Calculated properties

compound & theory & remark & thermodynamic threshold (T = 0 K) [eV] \\
\hline
gas-phase dissociative electron attachment e⁻ + NiCp → Ni⁻ + Cp & CCSD(T)//ωB97X-D3(BJ) & not checked against measurements & 2.09 \\
gas-phase ion-pair formation e⁻ + TeMe(CF3) → Te(CF3)⁻ + CH3⁺ + e⁻ & r²SCAN-D4//ωB97X-D3(BJ) & not checked against measurements & 9.76 \\